DFT results

Compound & System & Functional & Remark & Quadrupole coupling C_Q of ⁷¹Ga [MHz] \\
\hline
non-crystalline InGaZnO$_4$ formed by cooling at 3 kelvin per picosecond & Ga atom (bonded to 4 O; 3.87 Å from the defect) (the lower in coupling of 2 such) at an O vacancy holding one H (charge +1; as H on metal; the missing O was bonded to 2 In and 1 Zn; nearest metals Zn at 1.8 Å, In at 2.1 Å, In at 2.1 Å, Ga at 3.3 Å and Zn at 3.5 Å) & LAK on r²SCAN geometries & such values missed their lab check; a learned potential made the glass & -27.3 \\